CsAg2InS3 in P21/c; r2SCAN+rVV10; lowest antisite pair formation energy 1.26 eV
Lu2CdSe4 in Fd-3m; r²SCAN; lowest antisite pair formation energy 1.34 eV